Simulation summary

At the r2SCAN level, potassium at the molybdenum position (KMo) in Mo$_3$Si (space group Pm$\bar{3}$n) shows a Bader charge of K of 0.37 e, a magnetic moment of K of 0 μB, a relaxation volume of 7.8 Å³, a shortest K-Mo distance of 2.44 Å and a shortest K-Si distance of 2.80 Å.
At the r2SCAN level, potassium at an interstitial site (K$_{\mathrm{i}}$) in WN (space group Pm$\bar{3}$m) shows a Bader charge of K of 0.52 e, a magnetic moment of K of 0 μB, a relaxation volume of 11.0 Å³ and a shortest K-N distance of 2.24 Å.